Computed values

According to ωB97M-V//r²SCAN+rVV10, the reaction N-H* + MoO2(acac)2 → N-MoO2(acac)* + Hacac (MoO2(acac)2 = bis(acetylacetonato)dioxomolybdenum) at a full inhibitor layer of acetylacetone (enol) (bound by Hacac + NH2* → C5H7O2* + NH3; 3.4 per nm²), less one molecule per cell, on a-Si₃N₄ with 4.3 NH₂/nm² and 4.3 NH/nm² (1.16 nm² periodic slab model) (remark: not checked against measurements; crowded by its periodic images; its edge-sharing tetrahedra may be unusually reactive; one patch of a glass that a learned potential made; the slab has a lower form) has an E_TS − E_IS, with the adsorbed state as initial state (IS) of 2.25 eV. According to HSE06 on r²SCAN geometries, a Ga atom (bonded to 5 O; 3.33 Å from the defect) at an O vacancy holding one H (charge -1; as H on metal; the missing O was bonded to 2 In and 2 Ga; nearest metals Ga at 2.1 Å, In at 2.4 Å, Ga at 2.4 Å, In at 2.8 Å and In at 3.2 Å) in amorphous InGaZnO4 (cooled at 270 K/ps) (remark: such values missed their lab check; a learned potential made the glass; it may ionize in a larger cell; metals trap two of the electrons, and in HSE06 such forms are almost never as stable as charge +1; includes a lasting rearrangement of the glass) has a ⁷¹Ga QCC (C_Q) of 16.1 MHz. At the HSE06 hybrid DFT level, copper at a substitutional site (Cu_Si) in silicon (Si) (charge 0, spin 1/2, about Cs symmetry, nucleus: Si with 4 Si at 2.34 to 2.36 Å, 2.34 Å from the atom with the most spin, mean of 2 alike) (remark: not the lowest state that a search found; not HSE06's ground state; may be spin-contaminated; sensitive to the k-mesh) shows a Voronoi spin population of the atom of 0.036 electrons, a site-projected net spin of s character (PAW sphere) of 0.001 electrons, a p-orbital spin population in the atom's PAW sphere of 0.011 electrons and a d contribution to the site's PAW-sphere spin magnetisation of 0.003 electrons. According to r²SCAN ΔSCF on r²SCAN+rVV10 geometries, a surface Hf atom (bonded to 6 O, and to Br of the adsorbate; 1.9 Å below the adsorbate-free surface's top heavy atom) beside the adsorbed product of the step O-HfBr3* + H2O → O-HfBr2(OH)* + HBr (earlier: HfBr4 binds at O-H and loses Br as HBr) on hydroxyl-covered monoclinic HfO₂(1̄11) with OH densities of 2.3 nm⁻² (terminal) and 2.3 nm⁻² (bridging) (θ = 0.76 nm⁻²) (remark: its lab check passed, but had no case like this; the product may have lower forms; less sure for a transition metal in a compound) has a Hf 4f7/2 binding energy shift relative to the substrate peak of 0.15 eV, an initial-state term of ΔE_B(Hf 4f7/2) relative to the substrate line of 0.15 eV and a final-state relaxation term in BE(Hf 4f7/2) − BE(substrate Hf 4f7/2) of 0.00 eV. According to HSE06-D3(BJ)//r²SCAN+rVV10, the reaction O-H* + Ru(cymene)(chd) → O-Ru(cymene)(chd·H)* (Ru(cymene)(chd) = (1,3-cyclohexadiene)(p-cymene)ruthenium) at a full inhibitor layer of bis(dimethylamino)dimethylsilane (bound by SiMe2(NMe2)2 + H* → SiC4H12N* + C2H7N; 0.7 per nm²) on methylated amorphous SiO₂ with 2.8 Si-CH₃/nm² and 1.4 OH/nm² (model of SiOCH) (1.45 nm² periodic slab model) (remark: not checked against measurements; one patch of a glass that a learned potential made; the slab may have a lower form) has a reaction energy with the products still adsorbed, referenced to the separated reactants of -0.41 eV. At the ωB97X-D3(BJ) level, gaseous NiF3⁺ (quintet, cation of: nickel trifluoride) (remark: a ground state's spin is unsure) shows a harmonic frequency 1 of 6 (lowest to highest) of 73 cm-1, a harmonic frequency 2 of 6 (lowest to highest) of 135 cm-1, a harmonic frequency 3 of 6 (lowest to highest) of 142 cm-1, a harmonic frequency 4 of 6 (lowest to highest) of 218 cm-1, a harmonic frequency 5 of 6 (lowest to highest) of 733 cm-1 and a harmonic frequency 6 of 6 (lowest to highest) of 910 cm-1. According to B3LYP-D4/C-PCM with no outer waters, the [MoO₂(C₃H₂O₄)(OH)(H₂O)]⁻ anion in water (distorted octahedral, singlet, ligand bound by 2 carboxyl O; ligand, in any protonation state: malonate) has a bond distance d(O–H) for the H with the most positive atomic charge of 0.971 Å, a zero-point energy correction of 257.5 kJ/mol and a CN(Mo) of 6. At the PBEsol + non-self-consistent spin-orbit coupling on rescaled r²SCAN geometries level, an unsupported (010) film with a thickness of 0.9 nm, made of platinum silicide (PtSi) (Pnma) (5 monolayers, 300 K, transport along [001]) (remark: not checked against measurements) shows a ballistic conductance per width G/W at -0.2 eV relative to the Fermi level of 3.07 G₀/nm, a ballistic conductance per width G/W at -0.1 eV relative to the Fermi level of 3.06 G₀/nm, a ballistic conductance per width G/W at +0.1 eV relative to the Fermi level of 3.09 G₀/nm and a ballistic conductance per width G/W at +0.2 eV relative to the Fermi level of 3.43 G₀/nm. At the r²SCAN+rVV10 level, nonpolar layered hexagonal GaN with its layers held flat and beryllium substituting for 8.33% of the cations and oxygen for 8.33% of the anions (zero external stress, random alloy modelled by one Ga₄₄Be₄N₄₄O₄ SQS) (remark: not checked against measurements) shows a unit-cell parameter a of 3.256 Å and a cell length c of 4.748 Å. According to r2SCAN meta-GGA, 1/6[112̄](111) slip in gallium arsenide (GaAs) (F4̄3m) (slip between the narrowly spaced planes (glide set), 10×10²⁰ valence-band holes per cubic centimetre) has a magnitude of the slip vector of 2.314 Å. According to r²SCAN+rVV10, non-polar orthorhombic (Pbcn) HfO2 with Ga on 12.5% of the cation sites and Ta on 12.5% of the cation sites (stress-free, one quasi-random Hf24Ga4Ta4O64 cell) has an effective coordination number of Ga of 5.6, a mean bond distance of Ga to its bonded neighbours of 2.003 Å, an effective coordination number of Hf of 5.8, a mean bond distance of Hf to its bonded neighbours of 2.074 Å, an effective coordination number of Ta of 5.7 and a mean bond distance of Ta to its bonded neighbours of 1.982 Å. According to harmonic transition-state theory on optB88-vdW//rev-vdW-DF2, Si₂* → 2 Si* on Ir(111) (remark: the same calculation in rev-vdW-DF2 missed its lab check on barriers; an earlier saddle may be higher; a reactant or product has no intact minimum) has a log10 of the site-normalized backward rate constant in s⁻¹ at unit coverages, 300 °C of 10.0.